Formula & Symmetry & System & Method & Mean density of states in a window of roughly ±0.2 eV centred on E$_{F}$ [states/eV per atom] \\
\hline
Au$_{2}$Cu$_{3}$ & - & (001) surface slab, about 15 Å thick & DFT (LDA) & 0.284 \\
Nb5Ir4Rh & P4/mmm & (101) surface, 5.6 Å film & optB88-vdW & 0.981 \\
Ti$_{3}$NbFe$_{2}$ & P4/mmm & - & DFT-HSE06 & 0.364 \\
Ru$_{2}$RhAl$_{3}$(110) surface & P4/mmm & 6.3 Å film & WC & 0.803 \\